Calculated properties

When the (100) face of AsAuO₃ (space group C2/m) (9.7 Å thick film) is calculated with HISS+SOC, the electron affinity is 5.07 eV.
When AgPd₂Sn (space group C2/m) is calculated with vdW-DF-C09 (remark: doubtful: the average over energy may be far from the value at the Fermi level itself, and can even change the other way), the density of states within about 0.4 eV of the Fermi level is 0.458 states/eV per atom.
When the point defect In_Sn (site 1 of 2) in Ge₄Sn (space group Cm) (1 in every 6 substituted) is calculated with r2SCAN meta-GGA, the lattice constant a is 13.72 Å, the lattice constant b is 4.115 Å, the lattice constant c is 10.18 Å, the mean distance from the doped site to its 4 nearest neighbours is 2.610 Å and the change in volume per atom is -0.138 %.
We ran HSE06 hybrid DFT on Ni₂Y₃Zn (space group P4/mmm) (remark: doubtful: it includes the strain energy of another functional's geometry) and found that its formation energy is -0.37 eV per atom.
When HfO₃Sr (space group Cmcm) is calculated with DFT-LDA, the theoretical widest gap near the Fermi level is 3.838 eV and the theoretical gap between filled and empty levels is 3.838 eV. In the lab, HfO3Sr (cubic perovskite, Pm-3m) shows a band gap of 6.1 eV.
When the point defect La_Ti in rock salt CTi (1 in every 16 substituted) is calculated with WC (remark: doubtful: it includes the strain energy of another functional's geometry), the substitution energy is 6.82 eV.
When the (001) face of Cr₃V (space group Cmcm) (4.0 Å thick film) is calculated with DFT (PBEsol), the surface energy is 3.41 J/m².
When the point defect Cᵢ⁰ in Fe₄ScTa (space group F4̄3m) (24-atom supercell, referenced to the pure elements) is calculated with r2SCAN meta-GGA, the formation energy is 1.04 eV.